Computed values

| compound | system | method | remark | g(EF) for cation layer 1 [per eV per cation] | g(EF) for cation layer 2 [per eV per cation] | g(EF) for cation layer 3 [per eV per cation] | g(EF) for cation layer 4 [per eV per cation] | g(EF) for cation layer 5 [per eV per cation] | g(EF) for cation layer 6 [per eV per cation] |
|---|---|---|---|---|---|---|---|---|---|
| TiN/o-Hf₀.₅Zr₀.₅O₂/TiN stack in short circuit ((001)-oriented Pca2_1 film, Ti-terminated (111) electrodes) | 8 cation planes thick, ordered alloy, rock-salt TiN strained to fit the film, abrupt single-domain model, polarization counted from cubic fluorite, with Sc in place of all the outermost cations and 1/2 O removed for each outermost cation at its top interface, polarized toward the top interface, planes counted from the interface that the polarization points away from | r2SCAN+rVV10 | not checked against measurements; the film became distorted at an interface | 0.22 | 0.013 | 0.0020 | 0.00029 | 0.00065 | 0.0067 |
| metal-ferroelectric-metal stack of (001)-oriented Pca2_1 Hf₀.₅Zr₀.₅O₂ and Si-terminated CoSi₂(001) at zero bias | 8 cation planes thick, ordered alloy, fluorite-type CoSi2 strained to fit the film, abrupt single-domain model, polarization counted from cubic fluorite, with 1/2 O removed and 1/2 N added for each outermost cation at its top interface, polarized toward the top interface, planes counted from the interface that the polarization points away from | r2SCAN+rVV10 | not checked against measurements; the electrode is strained by up to 5.1% | 0.039 | 0.0041 | 0.00016 | 1.1e-05 | 2.1e-05 | 0.00024 |
| a shorted capacitor of polar (Pca21) Hf0.5Zr0.5O2 (001) between Ta-ended TaN(111) electrodes | 10 cation planes thick, ordered alloy, rock-salt TaN strained to fit the film, abrupt single-domain model, polarization counted from cubic fluorite, planes counted from the interface that the polarization points away from | r2SCAN+rVV10 | not checked against measurements; an electrode reconstructed | 0.25 | 0.013 | 0.0012 | 0.00012 | 9e-06 | 4.1e-06 |
| (0001)-oriented wurtzite ZnO between short-circuited nitrogen-terminated ZrN(111) electrodes | abrupt monodomain MFM stack, film of 8 cation layers, rs-ZrN strained to its lattice, layers numbered from tail to head of P | r2SCAN+rVV10 | not checked against measurements | 0.29 | 0.066 | 0.0082 | 0.00078 | 0.00011 | 0.00012 |